Calculated properties

A (001)-oriented surface of Ni-Os-Zn-Ga compound Ni13OsZn6Ga4 (P1, #1) (no spin) was studied in r2SCAN meta-GGA, where its E_surf equals 1.6 J/m^2.
Within r2SCAN+rVV10, Ti2Nb4Cd4Al2C3 (P-3m1, #164) is found to have a bulk modulus B0 of 135 GPa.